Simulation summary

YZrSbO6 (space group No. 149)
functional: TASK
remark: doubtful
hole effective mass (harmonic mean over directions): 3.003 m₀

Y2Hf3N4 (space group No. 164)
functional: BEEF-vdW
N(E) within ~0.2 eV of EF: 0.303 states/eV per atom

LuSnO (space group No. 129)
functional: BLYP
N(E) within ~0.2 eV of EF: 0.234 states/eV per atom

C6H4BCl3N2Te (space group C2/m)
functional: r2SCAN+D3(BJ)+SOC
formation enthalpy: -0.26 eV per atom

Pb2ZnHgTe4 (space group No. 65)
functional: vdW-DF-C09
remark: doubtful: it includes the strain energy of another functional's geometry
formation enthalpy: -0.19 eV per atom

C10H18Br2N4S2Sn (space group No. 2)
functional: r2SCAN+D3(BJ)
calculated smallest direct gap: 3.831 eV

Cu2GaAlO4 (space group P-3m1)
functional: LDA
mean atomic volume: 10.2 Å3/atom

LuAlB2O6 (space group No. 148), (0001) plane strained biaxially by +0.8%
functional: HSE06
calculated VBM–CBM gap: 7.70 eV

Ca3CdO4 (space group No. 47)
functional: HSE06
a: 3.391 angstrom
b: 4.787 angstrom
c-axis length: 6.739 angstrom
density: 4.503 g cm⁻³
average nearest-neighbor distance: 2.383 angstrom

Zr5SSe9 (space group P3m1)
functional: rev-vdW-DF2
calculated VBM–CBM gap: 0.32 eV

Ge2SnS3 (space group No. 164)
functional: BEEF-vdW
mean atomic volume: 22.4 Å3/atom

Ir3Cd7 (space group No. 229)
functional: PBEsol
mean atomic volume: 20.4 Å3/atom

Ta6NbMo5 (space group No. 71)
functional: MACE-MPA-0 (machine-learned potential)
Hill shear modulus: 63.83 GPa
Young's modulus (Voigt–Reuss–Hill average): 176.5 GPa
VRH Poisson's ratio: 0.382
polycrystalline longitudinal sound velocity: 4.996 km s⁻¹
polycrystalline transverse sound velocity: 2.181 km s⁻¹
Debye temperature ΘD from the average sound velocity: 284.6 K

Ag4In4Se5S3 (space group No. 1), (001) plane strained biaxially by +2%
functional: HSE06
calculated VBM–CBM gap: 1.26 eV

ZrMn4In (space group No. 216), moments at tetrahedral angles
functional: HSE06
calculated VBM–CBM gap: 0.00 eV

NbSnS4 (space group No. 10)
functional: r2SCAN+D3(BJ)
density: 4.314 g cm⁻³
average nearest-neighbor distance: 2.494 angstrom
a: 5.755 angstrom
b: 3.532 angstrom
c-axis length: 6.436 angstrom
cell angle beta (conventional cell): 90.65 deg

COS (space group No. 160), biaxially strained by +2% in the (10-10) plane, cell otherwise fixed
functional: r2SCAN+D3(BJ)
strain energy: 0.959 meV per atom
mean in-plane stress σ∥ (positive = tensile): 0.336 GPa

Zn2STe (space group R3m)
functional: PBEsol
calculated smallest direct gap: 0.197 eV

hemusite (Cu6SnMoS8)
functional: r2SCAN50
calculated VBM–CBM gap: 4.03 eV

FeIr2Al4 (space group No. 139)
functional: r2SCAN
mean atomic volume: 14.3 Å3/atom

TiNb4 (space group No. 12)
functional: HSE06
mean atomic volume: 17.7 Å3/atom

Nb5Ni2 (space group I4/mmm)
functional: r2SCAN+rVV10
calculated VBM–CBM gap: 0.00 eV

Fe3CoNi12 (space group No. 123)
functional: MEAM (force field)
remark: without LO-TO splitting
highest phonon wavenumber at q = 0 (without LO–TO splitting): 307 1/cm

KLiMnO2 (space group C2/m), spins ferromagnetic
functional: r2SCAN
remark: doubtful
hole effective mass (harmonic mean over directions): 2.016 m₀